Within r²SCAN with HSE06's shift, non-crystalline indium tin oxide (In0.54Sn0.46O1.73) (remark: a learned potential made the glass) is found to have a refractive index n at λ = 633 nm of 2.112.
Within r²SCAN, non-crystalline In-Zn-O (cation ratio In:Zn = 84:16) (remark: a learned potential made the glass) is found to have a zero-frequency dielectric constant of 15.1.
non-crystalline As–Te–Se (27 at.% As, 32.1 at.% Te and 40.9 at.% Se) was studied in a learned potential, where its density equals 4.811 g/cm3, its atomic density equals 30.99 atoms/nm³ and its mean number of nearest neighbours per atom equals 2.317.
non-crystalline Si-O-N (N/(N+O) = 0.35) was studied in r²SCAN (remark: a learned potential made the glass), where its E_form equals -2.151 eV per atom.